Formula	System	Method	Remark	Result
amorphous phase of In-Ga-Zn-O with 4:2:3 cation stoichiometry	O atom (bonded to 2 In and 1 Ga; 3.11 Å from the defect) at an O vacancy holding one H (charge +1; as H on metal; the missing O was bonded to 1 In, 1 Ga and 1 Zn; nearest metals Ga at 1.9 Å, Zn at 2.3 Å, In at 2.6 Å, Zn at 3.0 Å and In at 3.5 Å)	HSE06 on r2SCAN geometries	such values missed their lab check; a learned potential made the glass	oxygen-17 quadrupolar coupling C_Q 4.66 MHz
amorphous In-Ga-Zn oxide (In:Ga:Zn = 2:1:2)	O atom (bonded to 2 In, 1 Ga and 1 Zn at 1.85 to 2.31 Å), defect-free, quenched sample 2	LAK on r2SCAN geometries	such values missed their lab check; a learned potential made the glass	oxygen-17 quadrupolar coupling C_Q 2.68 MHz
low-density a-InGaZnO4 (ρ = 4.75 g/cm³)	O atom (bonded to 1 In and 2 Ga at 1.82 to 2.27 Å), melt-quench model no. 5, without defects	HSE06 on r2SCAN geometries	such values missed their lab check; a learned potential made the glass	oxygen-17 quadrupolar coupling C_Q 4.82 MHz
amorphous phase of In-Ga-Zn-O with 1:1:4 cation stoichiometry	O atom (bonded to 1 In and 2 Zn; 3.74 Å from the defect) at an O vacancy holding two H (charge +2; as one H on metal and a hydroxyl; the missing O was bonded to 1 In and 3 Zn; nearest metals Zn at 1.9 Å, Zn at 2.0 Å, Zn at 2.4 Å, In at 2.6 Å and Ga at 3.1 Å)	DFT-r2SCAN	such values missed their lab check; a learned potential made the glass	oxygen-17 quadrupolar coupling C_Q 5.35 MHz; electric field gradient asymmetry parameter 0.53
amorphous phase of In-Ga-Zn-O with 1:3:2 cation stoichiometry	O atom (bonded to 3 In and 1 Ga; 3.41 Å from the defect) at interstitial H (charge -1; as H on metal; nearest metals Zn at 1.7 Å, In at 1.8 Å, Ga at 2.8 Å, In at 3.2 Å and Zn at 3.2 Å)	DFT-r2SCAN	such values missed their lab check; a learned potential made the glass; the structure isn't a minimum in HSE06; usually not the lowest form at this charge	oxygen-17 quadrupolar coupling C_Q -2.11 MHz; electric field gradient asymmetry parameter 0.62
amorphous phase of In-Ga-Zn-O with 5:1:3 cation stoichiometry	O atom (bonded to 2 In, 1 Ga and 1 Zn; 3.31 Å from the defect) at an O vacancy holding two H (charge 0; as two H on metals; the missing O was bonded to 3 In and 1 Ga; nearest metals Ga at 1.9 Å, In at 2.3 Å, In at 2.3 Å, In at 2.4 Å and In at 3.5 Å)	LAK on r2SCAN geometries	such values missed their lab check; a learned potential made the glass	oxygen-17 quadrupolar coupling C_Q 2.50 MHz
amorphous In-Ga-Zn oxide (In:Ga:Zn = 2:2:1)	O atom (bonded to 2 In and 1 Ga at 1.81 to 2.09 Å), defect-free, quenched sample 6	r2SCAN with semicore states	such values missed their lab check; a learned potential made the glass	oxygen-17 quadrupolar coupling C_Q 5.23 MHz
non-crystalline Ga-Zn oxide of metal composition Ga:Zn = 5:1	O atom (bonded to 3 Ga; 3.75 Å from the defect) at an O vacancy holding one H (charge +1; as H on metal; the missing O was bonded to 2 Ga and 1 Zn; nearest metals Ga at 1.9 Å, Ga at 2.0 Å, Ga at 3.2 Å, Ga at 3.3 Å and Zn at 3.5 Å)	LAK on r2SCAN geometries	such values missed their lab check; a learned potential made the glass	oxygen-17 quadrupolar coupling C_Q 6.31 MHz
amorphous In-Ga-Zn oxide (In:Ga:Zn = 1:2:1)	O atom (bonded to 1 In and 2 Ga; 2.72 Å from the defect) at an O vacancy holding one H (charge +1; as H on metal; the missing O was bonded to 1 In and 2 Ga; nearest metals Ga at 1.9 Å, In at 2.0 Å, Ga at 2.9 Å, In at 3.1 Å and Zn at 3.3 Å)	HSE06 on r2SCAN geometries	such values missed their lab check; a learned potential made the glass; includes a lasting rearrangement of the glass	oxygen-17 quadrupolar coupling C_Q 5.08 MHz
non-crystalline In-Ga oxide of metal composition In:Ga = 1:5	O atom (bonded to 3 Ga; 2.79 Å from the defect) at an O vacancy holding one H (charge -1; as H on metal; the missing O was bonded to 3 Ga; nearest metals Ga at 1.9 Å, Ga at 2.0 Å, Ga at 2.6 Å, Ga at 3.2 Å and Ga at 3.4 Å)	DFT-r2SCAN	such values missed their lab check; a learned potential made the glass; metals trap two of the electrons, and in HSE06 such forms are almost never as stable as charge +1	oxygen-17 quadrupolar coupling C_Q 5.40 MHz; electric field gradient asymmetry parameter 0.09
amorphous phase of In-Ga-Zn-O with 2:3:1 cation stoichiometry	O atom (bonded to 2 In and 1 Ga; 1.66 Å from the defect) at interstitial H (charge -1; as a hydroxyl; nearest metals Zn at 2.4 Å, In at 2.5 Å, In at 2.5 Å, In at 2.6 Å and In at 2.9 Å)	LAK on r2SCAN geometries	such values missed their lab check; a learned potential made the glass; metals trap two of the electrons, and in HSE06 such forms are almost never as stable as charge +1; includes a lasting rearrangement of the glass	oxygen-17 quadrupolar coupling C_Q 4.08 MHz
Ga2O3 in the amorphous state	O atom (bonded to 3 Ga; 3.46 Å from the defect) at interstitial H (charge -1; as a hydroxyl; nearest metals Ga at 2.5 Å, Ga at 2.5 Å, Ga at 2.8 Å, Ga at 3.0 Å and Ga at 3.0 Å)	DFT-r2SCAN	such values missed their lab check; a learned potential made the glass; metals trap two of the electrons, and in HSE06 such forms are almost never as stable as charge +1; includes a lasting rearrangement of the glass	oxygen-17 quadrupolar coupling C_Q 5.37 MHz; electric field gradient asymmetry parameter 0.44
non-crystalline In-Ga oxide of metal composition In:Ga = 1:1	O atom (bonded to 2 In and 1 Ga at 1.89 to 2.19 Å), melt-quench model no. 1, without defects	HSE06 on r2SCAN geometries	such values missed their lab check; a learned potential made the glass	oxygen-17 quadrupolar coupling C_Q 5.34 MHz
non-crystalline In-Zn oxide of metal composition In:Zn = 1:2	O atom (bonded to 2 In and 1 Zn; to 3 In and 1 Zn without the defect; 3.21 Å from the defect) at an O vacancy (charge +2; the missing O was bonded to 3 In and 1 Zn; nearest metals In at 2.3 Å, Zn at 2.5 Å, In at 2.7 Å, In at 3.2 Å and In at 3.3 Å)	HSE06 on r2SCAN geometries	such values missed their lab check; a learned potential made the glass	oxygen-17 quadrupolar coupling C_Q 4.57 MHz
amorphous phase of In-Ga-Zn-O with 2:1:1 cation stoichiometry	O atom (bonded to 3 In; to 4 In without the defect; 3.59 Å from the defect) at an O vacancy (charge +2; the missing O was bonded to 1 In and 2 Ga; nearest metals Ga at 2.3 Å, In at 2.5 Å, Ga at 2.6 Å, In at 3.1 Å and In at 3.6 Å)	HSE06 on r2SCAN geometries	such values missed their lab check; a learned potential made the glass	oxygen-17 quadrupolar coupling C_Q 5.29 MHz
amorphous In-Ga-Zn oxide (In:Ga:Zn = 3:1:1)	O atom (bonded to 3 In and 1 Ga; 3.61 Å from the defect) at an O vacancy holding one H (charge -1; as H on metal; the missing O was bonded to 3 In; nearest metals In at 1.8 Å, In at 1.9 Å, In at 2.1 Å, Ga at 3.5 Å and In at 3.7 Å)	DFT-r2SCAN	such values missed their lab check; a learned potential made the glass; it may ionize in a larger cell; metals trap two of the electrons, and in HSE06 such forms are almost never as stable as charge +1	oxygen-17 quadrupolar coupling C_Q 1.94 MHz; electric field gradient asymmetry parameter 0.62
amorphous Ga-Zn oxide (Ga:Zn = 2:1)	O atom (bonded to 2 Ga and 2 Zn; 2.88 Å from the defect) at an O vacancy holding one H (charge +1; as H on metal; the missing O was bonded to 2 Ga and 1 Zn; nearest metals Ga at 1.8 Å, Zn at 2.0 Å, Ga at 2.5 Å, Zn at 3.1 Å and Ga at 3.3 Å)	HSE06 on r2SCAN geometries	such values missed their lab check; a learned potential made the glass	oxygen-17 quadrupolar coupling C_Q 4.48 MHz
non-crystalline In-Zn oxide of metal composition In:Zn = 1:3	O atom (bonded to 1 In and 3 Zn at 1.97 to 2.07 Å), melt-quench model no. 2, without defects	LAK on r2SCAN geometries	such values missed their lab check; a learned potential made the glass	oxygen-17 quadrupolar coupling C_Q -2.48 MHz
In2O3 in the amorphous state	O atom (bonded to 4 In at 2.09 to 2.31 Å) (the lower in coupling of 2 such), melt-quench model no. 3, without defects	LAK on r2SCAN geometries	such values missed their lab check; a learned potential made the glass; the sign means little, as η is near 1	oxygen-17 quadrupolar coupling C_Q -3.58 MHz
non-crystalline In-Zn oxide of metal composition In:Zn = 1:1	O atom (bonded to 3 In; 2.67 Å from the defect) at interstitial H (charge +1; as a hydroxyl; nearest metals Zn at 2.4 Å, Zn at 2.6 Å, In at 2.6 Å, In at 2.8 Å and In at 3.0 Å)	DFT-r2SCAN	such values missed their lab check; a learned potential made the glass	oxygen-17 quadrupolar coupling C_Q 5.17 MHz; electric field gradient asymmetry parameter 0.17
amorphous In-Ga-Zn oxide (In:Ga:Zn = 1:3:6)	O atom (bonded to 1 Ga and 2 Zn; 3.90 Å from the defect) at interstitial H (charge +1; as a hydroxyl; nearest metals Ga at 2.4 Å, Zn at 2.4 Å, Zn at 2.6 Å, Ga at 3.2 Å and Zn at 3.4 Å)	LAK on r2SCAN geometries	such values missed their lab check; a learned potential made the glass	oxygen-17 quadrupolar coupling C_Q 4.46 MHz
non-crystalline In-Ga oxide of metal composition In:Ga = 2:1	O atom (bonded to 3 In and 1 Ga; 3.75 Å from the defect) at interstitial H (charge +1; as a hydroxyl; nearest metals Ga at 2.4 Å, In at 2.7 Å, Ga at 2.8 Å, Ga at 3.0 Å and In at 3.2 Å)	DFT-r2SCAN	such values missed their lab check; a learned potential made the glass	oxygen-17 quadrupolar coupling C_Q 2.36 MHz; electric field gradient asymmetry parameter 0.55